Simulation summary

hexagonal Ti3Se4(10-10) contact to orthorhombic perovskite yttrium scandate (110); r2SCAN+rVV10 with HSE06 band edges (remark: this method failed a lab check: a barrier's change between two metals on one substrate); electron barrier height 2.22 eV; hole barrier height 4.08 eV
P21/m ZrTe3(001) on R-3m KDyS2(10-14); r2SCAN+rVV10 with HSE06 band edges (remark: this method failed a lab check: a barrier's change between two metals on one substrate; 4f levels left out); electron barrier height 2.59 eV; hole barrier height 0.57 eV
tetragonal NbPd3(112) contact to tetragonal SrCu2O2(100); r2SCAN+rVV10 with HSE06 band edges (remark: this method failed a lab check: a barrier's change between two metals on one substrate); electron barrier height 0.92 eV; hole barrier height 2.17 eV
titanium aluminide (101) on top of YLF(112); r2SCAN+rVV10 with HSE06 band edges; electron barrier height 3.47 eV
cubic lanthanum(100) contact to tetragonal Sr3Ti2O7(001); r2SCAN+rVV10 with HSE06 band edges (remark: this method failed a lab check: a barrier's change between two metals on one substrate); electron barrier height 0.06 eV; hole barrier height 3.39 eV
lanthanum/gallium phosphide (001) Schottky contact; r2SCAN with HSE06 band edges (remark: this method failed a lab check: a barrier's change between two contacts on one III–V crystal; this method failed a lab check: a barrier's change between two nitrides or other such compounds on Si or Ge); electron barrier height 0.77 eV; hole barrier height 1.47 eV
orthorhombic platinum silicide (011) contact to cubic silicon(111); r2SCAN+rVV10 with HSE06 band edges (remark: this method failed a lab check: a barrier's change between two metals on one substrate); electron barrier height 0.84 eV; hole barrier height 0.28 eV; vs observed: PtSi on Si: Schottky barrier for electrons = 0.85 eV (lightly doped n-type), Schottky barrier for holes = 0.2 eV (300 K, p-type, back-sputtered surface, current-voltage)
lanthanum monogermanide/F-terminated diamond(001) Schottky contact; r2SCAN with HSE06 band edges (remark: this method failed its lab check); electron barrier height 0.27 eV; hole barrier height 5.02 eV
P-6m2 MoC(11-20) on R-3c AlF3(10-11); r2SCAN+rVV10 with HSE06 band edges (remark: this method failed a lab check: a barrier's change between two metals on one substrate); electron barrier height 3.31 eV; hole barrier height 7.44 eV
Er2Pt/aluminum nitride (0001) Schottky contact; r2SCAN with HSE06 band edges (remark: this method failed its lab check; 4f levels left out); electron barrier height 2.67 eV; hole barrier height 2.94 eV
As in place of Si at the interface of MoSi2(001) on Si(110), 1.59×10¹⁴ per cm²; HSE06 (remark: a nearly equal site gives another shift; an idealized interface; the same calculation in r2SCAN failed its lab check); Schottky barrier height for electrons 0.32 eV; valence-band Schottky barrier 0.83 eV
ScCo/AlGaN2(0001) Schottky contact; r2SCAN with HSE06 band edges (remark: this method failed its lab check); electron barrier height 0.47 eV; hole barrier height 3.72 eV
N substituting for Si at the NiSi(212)/Si(001) interface, 1.69×10¹⁴ per cm²; HSE06 (remark: another sort of site lies lower; an idealized interface; the same calculation in r2SCAN failed its lab check); Schottky barrier height for electrons 0.75 eV; valence-band Schottky barrier 0.40 eV
Cr3Si on Si(001), with segregated W; r2SCAN with HSE06 band edges (remark: this method failed its lab check); electron barrier height 0.53 eV; hole barrier height 0.59 eV
Na(110) on ThO2(111) (fluorite structure); r2SCAN+rVV10 with HSE06 band edges; electron barrier height 1.23 eV
cubic yttrium hexaboride (110) contact to tetragonal calcium peroxide (001); r2SCAN+rVV10 with HSE06 band edges (remark: this method failed a lab check: a barrier's change between two metals on one substrate); electron barrier height 3.13 eV; hole barrier height 1.98 eV
IrSn on ZnO(0001); r2SCAN with HSE06 band edges (remark: this method failed its lab check); electron barrier height 0.17 eV; hole barrier height 2.32 eV
YIn3/SiGe(110) Schottky contact; r2SCAN with HSE06 band edges (remark: this method failed its lab check); electron barrier height 0.64 eV; hole barrier height 0.39 eV
FeAs on β-Ga2O3(100); r2SCAN with HSE06 band edges (remark: this method failed its lab check); electron barrier height 0.59 eV; hole barrier height 3.60 eV
Zr5Pb3 on GaN(0001); r2SCAN with HSE06 band edges (remark: this method failed its lab check); electron barrier height -0.39 eV; hole barrier height 3.54 eV
Bi(0001) on Si2N2O(110) (sinoite structure); r2SCAN+rVV10 with HSE06 band edges; electron barrier height 4.29 eV
Zr3Cu4Si2/gallium nitride (10-10) Schottky contact; r2SCAN with HSE06 band edges (remark: this method failed its lab check); electron barrier height 0.81 eV; hole barrier height 2.34 eV
Pd2Ga/aluminum nitride (0001) Schottky contact; r2SCAN with HSE06 band edges (remark: this method failed its lab check); electron barrier height 2.51 eV; hole barrier height 3.09 eV
tungsten/F-terminated diamond(001) Schottky contact; r2SCAN with HSE06 band edges (remark: this method failed its lab check); electron barrier height 0.97 eV; hole barrier height 4.33 eV
tetragonal CoPt(100) contact to rhombohedral KTbS2(10-11); r2SCAN+rVV10 with HSE06 band edges (remark: this method failed a lab check: a barrier's change between two metals on one substrate; 4f levels left out); electron barrier height 1.50 eV; hole barrier height 1.64 eV
WRh3 on GaN(0001); r2SCAN with HSE06 band edges (remark: this method failed its lab check); electron barrier height 1.60 eV; hole barrier height 1.55 eV
Y3Si5 on Si(111), with segregated O; r2SCAN with HSE06 band edges (remark: this method failed its lab check); electron barrier height 0.14 eV; hole barrier height 0.98 eV
rhombohedral bismuth(0001) contact to hexagonal BaAgP(0001); r2SCAN+rVV10 with HSE06 band edges (remark: this method failed a lab check: a barrier's change between two metals on one substrate); electron barrier height 0.92 eV; hole barrier height -0.18 eV
Ni3Si on Si(111), with segregated Pt; r2SCAN with HSE06 band edges (remark: this method failed its lab check); electron barrier height 0.67 eV; hole barrier height 0.45 eV
VPt2/SiGe(001) Schottky contact; r2SCAN with HSE06 band edges (remark: this method failed its lab check); electron barrier height 0.86 eV; hole barrier height 0.18 eV
PtZn/AlGaAs2(001) Schottky contact; r2SCAN with HSE06 band edges (remark: this method failed its lab check); electron barrier height 0.87 eV; hole barrier height 0.86 eV
CuAu(101) on top of tetragonal zirconia-structured zirconia(001); r2SCAN+rVV10 with HSE06 band edges; electron barrier height 1.34 eV